{"formula": "cubic yttria", "case": "Fe(Y) defect, charge -2, spin 3/2, on the Y site with 6 O at a mean 2.28 Å, about C1 symmetry, nucleus: Y with 6 O at 2.25 to 2.36 Å, 3.2 Å from the atom with the most spin, mean of 2 alike", "xc": "HSE06", "remark": "hardly checked against measurements for such a metal; the isotropic part lacks core polarization", "isotropic HFCC of ⁸⁹Y [MHz]": 5.73, "⁸⁹Y dipolar hyperfine coupling constant T (A∥ = A_iso + 2T) [MHz]": 0.60}
{"formula": "HZO", "sg": "#7", "case": "La(Zr)-Y(Zr), polar orthorhombic phase, Hf and Zr in alternate (001) planes, charge -1, spin 1/2, about C1 symmetry, nucleus: Y with 8 O at 2.14 to 2.92 Å, part of the defect, 2.23 Å from the atom with the most spin", "xc": "DD-PBE0 on HSE06 geometries", "remark": "this charge is never the stable one; the isotropic part lacks core polarization", "isotropic HFCC of ⁸⁹Y [MHz]": 7.57, "⁸⁹Y dipolar hyperfine coupling constant T (A∥ = A_iso + 2T) [MHz]": -0.48}
{"formula": "sapphire (aluminum oxide)", "case": "Y(Al)-Zn(Al), charge +2, spin 3/2, about C1 symmetry, nucleus: Y with 8 O at 2.07 to 3.02 Å, part of the defect, 3.04 Å from the atom with the most spin", "xc": "PBEsol on HSE06 geometries", "remark": "the ground state is unsure; the isotropic part lacks core polarization", "isotropic HFCC of ⁸⁹Y [MHz]": -3.57, "⁸⁹Y dipolar hyperfine coupling constant T (A∥ = A_iso + 2T) [MHz]": -1.37}
{"formula": "wurtzite aluminum nitride", "sg": "#186", "case": "Y(Al)-V(N), charge -1, spin 1, about Cs symmetry, nucleus: Y with 4 N at 2.20 to 2.89 Å, part of the defect and with the most spin", "xc": "r²SCAN on HSE06 geometries", "remark": "hardly checked against measurements for such a metal; the ground state is unsure; the orbital term is left out, and may be large; the isotropic part lacks core polarization", "isotropic HFCC of ⁸⁹Y [MHz]": -15.7, "⁸⁹Y dipolar hyperfine coupling constant T (A∥ = A_iso + 2T) [MHz]": -3.43}